A surface Pt atom (bonded to 9 Pt, and to O of the adsorbate; level with the adsorbate-free surface's top heavy atom; one of 6 alike) beside reacted O3 (split into O2 (on Pt) and O (on Pt)) on bare Pt(111) (coverage 0.94 per nm²) was studied in r2SCAN+rVV10 (remark: other products may be lower), where its smallest bond length d(Pt–Pt) equals 2.70 angstrom, its largest bond length d(Pt–Pt) equals 3.06 angstrom and its Pt–O(ads) bond length equals 2.14 angstrom.